Simulation summary

ωB97X-D3(BJ) gives gaseous Ti(NCO)(NMe2)3⁻ (doublet, anion of: tris(dimethylamido)(isocyanato)titanium) a Hirshfeld spin population on each dimethylamido ligand of 0.03.